DFT results

We ran WC on ordered Hf0.5Zr0.5O2 (Cmmm) (remark: doubtful: it includes the strain energy of another functional's geometry) and found that its relative energy vs. the Pc polymorph is 49.52 meV/atom.